DFT results

With PBEsol, we obtain for Mg12Rb2CsAs9 (No. 65) a volume of 26.0 Å³/atom.

With PBEsol, we obtain for Cu3Ir (No. 166) an elastic constant C33 of 335.9 GPa, an elastic constant C44 of 69.57 GPa, a Poisson's ratio (Hill average) of 0.321, a longitudinal speed of sound in a polycrystal of 5.062 km/s, a transverse speed of sound in a polycrystal of 2.602 km/s and an elastic Debye temperature of 376.1 K.

With LDA (VWN), we obtain for Au(Ru) (site 1 of 2) in NiRu2PtGe4 (No. 6) (doped with 25% gold) a calculated gap between filled and empty levels of 0.000 eV.

Calculations on Hf5S5Se3Te2 (No. 8) with HSE06+D3(BJ) yield a calculated widest gap near the Fermi level of 0.606 eV and a calculated gap between filled and empty levels of 0.606 eV.

Calculations on Ag(Hg) (site 2 of 2) in Hg3BeTe4 (No. 38) (sublattice concentration 1/12) with r²SCAN yield a substitution energy of 0.43 eV.

Calculations on Al substituting for Zn in CdHgZn2S4 (P-42m) (1 in 8) with PET-OMat-S (machine-learned potential) yield a substitution energy of -0.46 eV.

Calculations on Al6NiCo (No. 160) with EAM (force field) yield a shear modulus (Hill average) of 29.80 GPa, a Young's modulus (Hill average) of 78.31 GPa, an elastic constant C11 of 143.0 GPa, an elastic constant C12 of 67.15 GPa, an elastic constant C13 of 49.45 GPa and an elastic constant C33 of 68.73 GPa.

With PBEsol, we obtain for ZnAu2Mg3 (No. 123) a density of states within about 0.4 eV of the Fermi level of 0.286 states/eV per atom.

With r²SCAN+D3(BJ), we obtain for Cl(O) (site 8 of 9) in Al2O3 (aluminium oxide) (No. 6) (sublattice concentration 1/18) a net spin moment of the cell of 1 μB and a largest spin moment on one atom of 0.115 μB.

Calculations on CsYLuBr7 (Amm2) with HSE06 yield a volume of 36.0 Å³/atom.

Calculations on Hf2S2SeTe (No. 6) with r²SCAN (remark: doubtful: it includes the strain energy of another functional's geometry) yield a formation energy of -1.54 eV/atom.

Calculations on the (010) face of TiZrN (No. 59) (d_slab = 10.3 Å) with HISS yield a density of states within about 0.2 eV of the Fermi level of 0.478 states/eV per atom.

Calculations on AlGaFe (No. 107) with PBEsol+DMFT yield a largest lasting moment of a d shell in the paramagnet of 0.196 μB and a largest instantaneous moment of a d shell of 1.628 μB.

With HSE06, we obtain for the (11-20) face of AlZnAsS (No. 160) (d_slab = 3.9 Å) a mean distance to the nearest neighbour of 2.289 Å, a distance between the film's outermost nuclei of 2.624 Å and a shortest distance between two atoms of 2.247 Å.

With MS-PBEl, we obtain for PtFr2H2 (No. 139) (remark: doubtful) a hole mass (harmonic mean over directions) of 2.651 m_e.

With HSE12s, we obtain for a 2D slab of SbSe2 (No. 12) (1-layer-thick film) an electron affinity of 3.88 eV.

With r²SCAN, we obtain for AlRh5 (No. 65) a volume of 13.7 Å³/atom.

Calculations on the (100) face of SnGaPd2Sr (No. 129) (d_slab = 6.9 Å) with r²SCAN yield a density of states within about 0.2 eV of the Fermi level of 0.604 states/eV per atom.

Calculations on D019 SnTi3 (No. 194) with HSE06 yield a density of states within about 0.4 eV of the Fermi level of 0.783 states/eV per atom.

With LDA, we obtain for anhydrous phase B-type Mg14Ge5O24 a calculated widest gap near the Fermi level of 3.668 eV and a calculated gap between filled and empty levels of 3.668 eV.

Calculations on the (101) face of ZnCu2CaBa2O6 (No. 123) (d_slab = 11.0 Å) with HSE06 yield a density of states within about 0.2 eV of the Fermi level of 0.079 states/eV per atom.

Calculations on the (010) surface of avogadrite (KBF4) (Pnma) (8.2 Å film) with r²SCAN yield an ionization energy of 9.22 eV.

Calculations on neutral V(Ta) in TaHfB4 (No. 191) (54-atom simulation cell, with respect to the elemental phases) with GAM (remark: doubtful: it includes the strain energy of another functional's geometry) yield a formation energy of 4.04 eV.

With r²SCAN, we obtain for O substituting for N (3-fold site) in NaHf2N3 (P-3m1) (16.7% O) a lattice constant a of 3.222 Å, a lattice constant c of 8.275 Å, a mean distance from the doped site to its 3 nearest neighbours of 2.214 Å and a change in volume per atom of -1.474 %.